Formula  Symmetry  Method  net magnetization [Bohr magnetons per atom]
orthorhombic TiAlRbO4  #44  r²SCAN  0.00
orthorhombic CuBa2O3  #71  r2SCAN+rVV10  0.00
tetragonal Re2NaO6  #123  GGA-PBEsol  0.00
Na3VO3S  R3c  r²SCAN  0.00
orthorhombic Mo9P  #25  GGA-PBE  0.00
tetragonal TlPt6Ge  #121  r²SCAN  0.00
HfTi2N3Cl3  P2/c  r2SCAN+rVV10  0.00
WO3  Pna21  r2SCAN+D4  0.00
hexagonal SnCuBa  #194  GGA-PBE  0.00
CsTlF4  I4/mcm  r²SCAN  0.00
orthorhombic Co2Cs3O5  #19  HSE  0.10
orthorhombic CdNa2Se2  #72  GGA-PBEsol  0.00
LaCdS2I  R-3m  r2SCAN+rVV10  0.00
tetragonal AgPd5Gd2  #123  r²SCAN  0.00
triclinic Mn5Ni2O12  #2  GGA-PBE  0.26
tetragonal Pt4CoFe11  #115  r²SCAN  2.27
hexagonal NiCsO3  #194  r2SCAN+U  0.20
monoclinic Sn2Rb2O3  #12  GGA-PBE  0.00
stannite-type HgCu2GeTe4  -  r²SCAN  0.00
AgIO4  I-42m  r2SCAN+rVV10  0.00
orthorhombic SnHf2Se5  #59  r2SCAN+rVV10  0.00
orthorhombic SnPt2La2  #65  r²SCAN  0.00
tetragonal Sn4RuMg  #140  r2SCAN+rVV10  0.00
orthorhombic CaNa2Se2  #60  r2SCAN+rVV10  0.00
orthorhombic Sn2AlNaS6  #43  r²SCAN  0.00
monoclinic Sb2SeS2  #8  r2SCAN+rVV10  0.00
tetragonal Fe3Cu5S6Cl2  #115  r²SCAN  0.00
cubic antiperovskite Ca3AsN  -  GGA-PBEsol  0.00
cubic GaZnNiLi  #216  r²SCAN  0.00
rhombohedral BeScCF  #166  GGA-PBEsol  0.00
Cr3GeO6  P312  r2SCAN+U  0.00
monoclinic Cr2Cs3Cl7F2  #8  r2SCAN+U  0.00